First-principles data

[GGA-PBEsol] rhombohedral KNbO3, -1% biaxial strain in the (10-10) plane: energy relative to the unstrained cell = 1.652 meV/atom, mean in-plane stress, positive in tension = -2.219 GPa